RbFeO6I (P312), (11-20) slab, thickness t = 7.5 Å
functional: DFT-r2SCAN
theoretical electronic band gap: 0.60 eV

Mg5Zn7Ge6O24 (P1)
functional: rigid-ion Morse (force field)
v_t (polycrystal): 2.709 km/s
Debye temperature Θ_D from the average sound velocity: 383.7 K

NdAgSn (P63mc)
functional: DFT-PBEsol
enthalpy of formation: -0.60 eV/atom

wurtzite MgSe (P63mc), iridium atom occupying a magnesium lattice site (Ir_Mg), 2.78% Ir substitution
functional: DFT-r2SCAN
net spin magnetization integrated over the cell: 3 μB
largest atomic spin magnetic moment: 1.737 μB

VPd (P4/nmm), (100) surface, 9.2 Å film
functional: DFT-r2SCAN
remark: doubtful: the cells may be in different spin or electronic states, so their differences needn't come from the stated change
magnetization M: 0.40 Bohr magnetons per atom

ZrTiSn (I4/mmm), (001) slab, thickness t = 7.8 Å
functional: PBEsol+SOC
remark: doubtful: it includes the strain energy of another functional's geometry
surface energy γ: 1.36 J m⁻²

TaWReS6, chlorine atom occupying a sulfur lattice site (Cl_S) (next to 1 Re and 2 W) in a sheet, substitution level 1/30
functional: DFT-r2SCAN
remark: doubtful
ionisation energy: 5.25 eV

Cu3AsS2Se2 (Fmm2), tungsten atom occupying an arsenic lattice site (W_As), substitution level 1/4
functional: DFT-r2SCAN
unit-cell parameter a: 7.609 angstrom
length of lattice vector b: 7.727 angstrom
c-axis length: 10.78 angstrom
mean dopant–neighbour distance over the 4 closest atoms: 2.305 angstrom
relative change in volume per atom: 0.495 %